Relaxed structures from a DFT study of a free-standing 0.62 nm diameter [110] nanowire of CoSi2 (Fm-3m); 9 atoms per repeat

They can include metastable forms, forms that only their symmetry keeps from distorting, and reference structures, such as a clean host or a free molecule. Many lattices were held, and may come from another functional.

A wire (3 Co and 6 Si atoms, spin-polarized), relaxed in r2SCAN:
9
Lattice="3.757 0 0 0 16 0 0 -8 13.8564" pbc="T F F"
Si 1.877 4.213 4.222
Co 0 4.588 5.245
Si 1.878 5.725 6.032
Si 0 2.632 6.195
Si 1.879 1.713 7.475
Si 0 4.824 7.545
Co 1.879 5.853 8.2
Co 0 2.655 8.455
Si 1.879 3.798 8.985
